DFT results

Si(110), with one H on each top Si atom, then modified (added HCl: 2.4 per nm²), recoil ejection of Cl from the surface, kick along the outward normal to the Cl atom, which has 1 Cl-Si bond to the surface and lies 1.01 Å below the highest atom, 1.25 nm² cell at 0 K, one trajectory after a recoil of 9.322 eV
functional: r2SCAN molecular dynamics
peak restoring force on Cl: 2.37 eV/Å
height gained by the chlorine atom at the force maximum: 2.05 Å
zenith angle of the direction of travel as the ejected Cl clears the surface: 38 deg
tangential kinetic energy of the chlorine atom as it breaks free of the surface: 0.72 eV
kinetic energy E<sub>k</sub> of the slab as the chlorine atom comes free of the surface: 1.34 eV
maximum atomic displacement in the slab as the Cl atom clears the surface: 1.99 Å